Simulation summary

We ran r2SCAN meta-GGA on 4H-aluminum nitride (T = 300 K) and found that its ω at 50% κph accumulation is 202 cm^-1 and its ω at 90% κph accumulation is 391 cm^-1. We ran PBEsol with spin–orbit coupling on tungsten aluminum boride MAB phase and found that its plasma frequency ωp is 3.2 eV, its root-mean-square Fermi velocity is 0.49 ×10⁶ m/s, its logarithmic moment ωln of the Eliashberg function is 24 meV, its λ-weighted rms phonon frequency √⟨ω²⟩ is 36 meV, its product λ⟨ω²⟩ of electron-phonon coupling strength and mean-square phonon energy is 330 meV² and its phonon energy at which the cumulative electron-phonon coupling λ(ω) reaches half its total is 20 meV.